Computed values

r2SCAN+rVV10 predicts that ScLaC$_2$ in C2/m, No. 12 has an E$_f$ of -0.4 eV per atom.
r2SCAN predicts that AgCu$_2$Mg in P3, No. 143 has an E$_f$ of -0.1 eV per atom.
HSE06 gives Cs2HgMnCl6 in I4/mmm an E$_f$ of -1.6 eV per atom.
r2SCAN gives Al$_2$MgSiN$_4$ in Pmn2$_1$, No. 31 an E$_f$ of -1.5 eV per atom.
r2SCAN gives Zn$_5$Mo in Cmmm, No. 65 an E$_f$ of 0.0 eV per atom.
r2SCAN+rVV10 predicts that Y$_4$As$_2$Se$_3$ in C2/m, No. 12 has an E$_f$ of -2.0 eV per atom.
r2SCAN+rVV10 predicts that In2S3 in P3m1 (no spin) has an E$_f$ of -0.7 eV per atom. As measured, In2S3 (I41/amd) has a formation enthalpy of -0.7371 eV/atom (298 K).
r2SCAN gives WSe$_2$ in C2/m, No. 12 (spin-restricted) an E$_f$ of -0.5 eV per atom. Measurements on WSe2 (P63/mmc) find a formation enthalpy of -185.5 kJ/mol (powder, 298.15 K, fluorine combustion calorimetry).
r2SCAN predicts that Ge$_3$WN$_4$ in P3m1, No. 156 has an E$_f$ of 0.0 eV per atom.
r2SCAN predicts that AlTaCu$_2$ in Cm, No. 8 has an E$_f$ of -0.2 eV per atom.
r2SCAN gives Pd$_6$IrMn$_{11}$ in Pmm2, No. 25 an E$_f$ of -0.4 eV per atom.
r2SCAN+rVV10 predicts that VLaP$_2$ in Cmm2, No. 35 has an E$_f$ of -1.3 eV per atom.
r2SCAN+rVV10 gives WSe$_5$ in P1, No. 1 an E$_f$ of -0.3 eV per atom.
r2SCAN+rVV10 predicts that Ge$_3$Se$_4$ in Pm, No. 6 has an E$_f$ of -0.2 eV per atom.
r2SCAN+rVV10 gives Cu$_5$YS$_4$ in P$\bar{1}$, No. 2 an E$_f$ of -0.7 eV per atom.
r2SCAN predicts that ZrTiFe4 in F-43m has an E$_f$ of -0.2 eV per atom.
r2SCAN+rVV10 gives Bi$_2$Se$_3$ in C2/m, No. 12 an E$_f$ of -0.4 eV per atom. When Bi2Se3 (tetradymite type, R-3m) is measured, the formation enthalpy is -140 kJ/mol (273 K).
r2SCAN predicts that Al$_4$Pt$_5$Rh$_2$La in I4/mmm, No. 139 has an E$_f$ of -1.1 eV per atom.
r2SCAN+rVV10 predicts that Ru$_3$As$_2$ in P2$_1$/c, No. 14 has an E$_f$ of -0.2 eV per atom.
r2SCAN predicts that Sn$_5$In$_2$V$_3$ in P4/mbm, No. 127 has an E$_f$ of -0.1 eV per atom.
r2SCAN+U gives Fe$_2$NiSiO$_6$ in P$\bar{1}$, No. 2 an E$_f$ of -2.0 eV per atom.
r2SCAN gives IrFeTiSi in F$\bar{4}$3m, No. 216 an E$_f$ of -0.7 eV per atom.
r2SCAN+U predicts that V$_2$In$_4$Fe$_8$CaO$_{24}$ in C2, No. 5 has an E$_f$ of -1.8 eV per atom.
r2SCAN gives MoNb$_5$Sb$_2$ in P$\bar{4}$m2, No. 115 an E$_f$ of -0.3 eV per atom.
r2SCAN gives SrSi$_8$ in P$\bar{3}$m1, No. 164 an E$_f$ of -0.1 eV per atom.
r2SCAN+rVV10 gives ScSn2Bi3 in P-3m1 an E$_f$ of -0.1 eV per atom.
r2SCAN predicts that ZnHf2O5 in Cc has an E$_f$ of -3.2 eV per atom.
r2SCAN predicts that SrNb2O4 in P21/c has an E$_f$ of -2.9 eV per atom.
r2SCAN+rVV10 gives Rb$_{12}$GaGe$_4$VS$_{18}$ in Cm, No. 8 an E$_f$ of -1.2 eV per atom.
r2SCAN+rVV10 gives Ti2CO2 in Pmmn an E$_f$ of -2.2 eV per atom.
r2SCAN predicts that Fe$_2$NbLiP$_2$ in P4/nmm, No. 129 has an E$_f$ of -0.7 eV per atom.
r2SCAN predicts that Co2ZrAl in Fm-3m has an E$_f$ of -0.5 eV per atom.